{"formula": "BeTe", "sg": "F-43m", "case": "-1.2% uniaxial strain along [110]", "xc": "HSE06 hybrid DFT", "mean atomic volume [Å3/atom]": 22.1}
{"formula": "CoNiPd4", "sg": "Amm2", "xc": "vdW-DF2", "mean atomic volume [Å3/atom]": 15.5}
{"formula": "V5CoPb2", "sg": "P-4m2", "xc": "GGA-PBEsol", "mean atomic volume [Å3/atom]": 14.8}
{"formula": "MnIr3Al2", "sg": "P-3m1", "case": "at 20 GPa", "xc": "PET-OMat-S (machine-learned potential)", "mean atomic volume [Å3/atom]": 12.8}
{"formula": "TaIr3Al2", "sg": "P4/mmm", "case": "at 20 GPa", "xc": "HSE06 hybrid DFT", "mean atomic volume [Å3/atom]": 13.2}
{"formula": "wolframite-type gallium tantalate", "case": "-2% biaxial strain in the (010) plane", "xc": "HSE06 hybrid DFT", "mean atomic volume [Å3/atom]": 10.4}
{"formula": "AuCuIn2Bi4", "sg": "P3m1", "xc": "r2SCAN meta-GGA", "mean atomic volume [Å3/atom]": 27.5}
{"formula": "LaMnSbO6", "sg": "P312", "case": "at 6 GPa", "xc": "PET-OMat-S (machine-learned potential)", "mean atomic volume [Å3/atom]": 13.0}